First-principles data

With r2SCAN+rVV10, we obtain for TlGa3(BO3)4 [P21/c] a ρ_calc of 5.85 g/cm3, a decomposition energy ΔEd (compound minus competing phases) of 32 meV per atom and a crystal binding energy relative to isolated atoms of 5.76 eV/atom.
With r2SCAN+rVV10, we obtain for CaHgTe2 [C2/m] a ρ_calc of 6.14 g/cm3, a decomposition energy ΔEd (compound minus competing phases) of 132 meV per atom and a crystal binding energy relative to isolated atoms of 2.90 eV/atom.